Relaxed structures from a DFT study of gaseous AsCl2(hmds); name: (bis(trimethylsilyl)amino)dichloroarsine

They can include metastable forms and fragments. An ion may have rearranged or come apart. Learned potentials proposed many of the starting structures.

The neutral form of AsCl2(hmds) (1 As, 6 C, 2 Cl, 18 H, 1 N and 2 Si atoms, singlet), relaxed in ωB97X-D3(BJ):
30
pbc="F F F"
As 2.407 -0.469 -0.974
Cl 2.05 -0.528 -3.139
Cl 3.294 1.535 -0.887
C 1.532 -2.594 1.161
Si 0.145 -1.411 0.726
C -0.467 -0.665 2.326
C -1.192 -2.411 -0.109
N 0.756 -0.147 -0.345
Si -0.181 1.329 -0.641
C 0.186 2.568 0.707
C 0.132 2.085 -2.315
C -2.008 0.916 -0.609
H 2.39 -2.094 1.635
H 1.903 -3.167 0.298
H 1.126 -3.319 1.886
H -0.822 -1.472 2.987
H -1.294 0.045 2.193
H 0.352 -0.141 2.845
H -1.445 -3.284 0.514
H -0.836 -2.784 -1.083
H -2.115 -1.841 -0.281
H 1.246 2.861 0.697
H -0.049 2.165 1.704
H -0.422 3.476 0.559
H -0.47 3.007 -2.368
H -0.198 1.417 -3.124
H 1.181 2.353 -2.496
H -2.368 0.488 0.336
H -2.273 0.228 -1.427
H -2.561 1.855 -0.775

The cation of AsCl2(hmds) (1 As, 6 C, 2 Cl, 18 H, 1 N and 2 Si atoms, charge +1, doublet), relaxed in ωB97X-D3(BJ):
30
pbc="F F F"
As 2.578 -0.198 -0.676
Cl 3.028 1.653 -1.64
Cl 3.154 0.337 1.328
C 1.483 -2.764 0.752
Si 0.118 -1.506 0.672
C -0.291 -0.812 2.343
C -1.306 -2.211 -0.289
N 0.736 -0.049 -0.294
Si -0.323 1.394 -0.747
C -0.134 1.7 -2.572
C -2.1 1.011 -0.384
C 0.32 2.704 0.405
H 2.386 -2.436 1.284
H 1.764 -3.158 -0.237
H 1.072 -3.615 1.324
H -0.708 -1.632 2.952
H -1.035 -0.005 2.314
H 0.614 -0.443 2.846
H -1.402 -3.268 0.01
H -1.123 -2.197 -1.374
H -2.262 -1.715 -0.083
H 0.097 0.781 -3.131
H 0.633 2.449 -2.806
H -1.104 2.069 -2.942
H -2.636 1.969 -0.506
H -2.305 0.657 0.635
H -2.533 0.308 -1.109
H 1.382 2.937 0.258
H 0.159 2.418 1.455
H -0.264 3.62 0.213

The anion of AsCl2(hmds) (1 As, 6 C, 2 Cl, 18 H, 1 N and 2 Si atoms, charge -1, doublet), relaxed in ωB97X-D3(BJ):
30
pbc="F F F"
As 2.184 -0.402 -1.433
Cl 1.156 -2.355 -2.605
Cl 3.346 1.523 -0.336
C 1.717 -2.403 1.131
Si 0.238 -1.327 0.735
C -0.289 -0.484 2.335
C -1.174 -2.431 0.187
N 0.663 -0.124 -0.439
Si -0.239 1.326 -0.736
C 0.011 2.64 0.576
C 0.223 2.051 -2.399
C -2.078 0.919 -0.79
H 2.58 -1.791 1.438
H 2.012 -3.004 0.257
H 1.461 -3.088 1.957
H -0.504 -1.247 3.102
H -1.197 0.127 2.209
H 0.514 0.17 2.711
H -1.357 -3.213 0.944
H -0.909 -2.912 -0.767
H -2.108 -1.867 0.045
H 1.084 2.869 0.66
H -0.354 2.316 1.562
H -0.531 3.56 0.296
H -0.438 2.907 -2.62
H 0.11 1.306 -3.202
H 1.264 2.406 -2.397
H -2.452 0.54 0.174
H -2.284 0.159 -1.56
H -2.651 1.829 -1.037

The neutral form of AsCl(hmds) (1 As, 6 C, 1 Cl, 18 H, 1 N and 2 Si atoms, doublet), relaxed in ωB97X-D3(BJ):
29
pbc="F F F"
As -2.333 1.204 0.41
Cl -2.07 1.248 2.601
C 0.613 -1.547 1.673
Si -0.66 -1.362 0.318
C -2.304 -2.02 0.915
C -0.167 -2.364 -1.183
N -0.832 0.337 -0.109
Si 0.509 1.395 -0.527
C -0.107 2.728 -1.686
C 1.853 0.434 -1.4
C 1.206 2.183 1.015
H 0.712 -2.604 1.969
H 1.608 -1.193 1.36
H 0.308 -0.968 2.558
H -2.648 -1.528 1.837
H -3.09 -1.916 0.151
H -2.191 -3.096 1.131
H -0.227 -3.437 -0.936
H 0.856 -2.157 -1.525
H -0.855 -2.173 -2.021
H 0.74 3.348 -2.023
H -0.581 2.289 -2.579
H -0.837 3.397 -1.205
H 2.67 1.132 -1.646
H 2.28 -0.368 -0.779
H 1.493 -0.008 -2.341
H 2.04 2.859 0.765
H 0.436 2.767 1.543
H 1.58 1.421 1.716

The cation of AsCl(hmds) (1 As, 6 C, 1 Cl, 18 H, 1 N and 2 Si atoms, charge +1, singlet), relaxed in ωB97X-D3(BJ):
29
pbc="F F F"
As -2.443 0.745 0.66
Cl -2.486 2.859 0.601
C 0.765 -1.619 1.683
Si -0.549 -1.496 0.382
C -2.138 -2.232 1.029
C -0.149 -2.259 -1.258
N -0.867 0.31 0.151
Si 0.485 1.449 -0.402
C -0.184 2.577 -1.72
C 1.834 0.43 -1.17
C 1.069 2.285 1.146
H 0.966 -2.684 1.881
H 1.717 -1.149 1.403
H 0.421 -1.168 2.627
H -2.458 -1.848 2.011
H -2.984 -2.168 0.327
H -1.931 -3.307 1.17
H -0.341 -3.342 -1.182
H 0.897 -2.129 -1.561
H -0.798 -1.867 -2.057
H 0.655 2.834 -2.387
H -0.946 2.082 -2.342
H -0.602 3.516 -1.336
H 2.653 1.14 -1.377
H 2.25 -0.365 -0.539
H 1.529 0.004 -2.136
H 1.893 2.972 0.892
H 0.283 2.877 1.637
H 1.459 1.552 1.869

The anion of AsCl(hmds) (1 As, 6 C, 1 Cl, 18 H, 1 N and 2 Si atoms, charge -1, singlet), relaxed in ωB97X-D3(BJ):
29
pbc="F F F"
As -1.834 1.117 1.693
Cl -0.483 0.501 3.475
C 1.04 -1.936 0.923
Si -0.635 -1.38 0.263
C -1.946 -2.252 1.273
C -0.799 -2.042 -1.501
N -0.787 0.331 0.309
Si 0.313 1.493 -0.319
C -0.56 2.991 -1.049
C 1.294 0.774 -1.775
C 1.586 2.065 0.934
H 1.133 -3.036 0.9
H 1.876 -1.51 0.345
H 1.139 -1.595 1.966
H -1.869 -1.976 2.334
H -2.957 -1.98 0.933
H -1.814 -3.345 1.17
H -0.793 -3.146 -1.493
H 0.016 -1.703 -2.157
H -1.754 -1.71 -1.943
H 0.166 3.644 -1.564
H -1.315 2.67 -1.787
H -1.069 3.568 -0.264
H 2.019 1.531 -2.124
H 1.86 -0.132 -1.507
H 0.633 0.527 -2.622
H 2.257 2.823 0.491
H 1.087 2.492 1.816
H 2.197 1.215 1.278
